Calculated properties

According to r2SCAN meta-GGA, NiCuAl [Cmcm] has an average formation energy E_f for a vacancy set of 1.30 eV.
At the r2SCAN meta-GGA level, LaIr2In7 [I4/mmm] shows an average formation energy E_f for a vacancy set of 1.20 eV.
At the r²SCAN+rVV10 level, CaCu5-type LaNi5 [P6/mmm] shows an average formation energy E_f for a vacancy set of 1.30 eV.
According to r2SCAN meta-GGA, Ca2LiSr [P4mm, #99] has an average formation energy E_f for a vacancy set of 0.88 eV.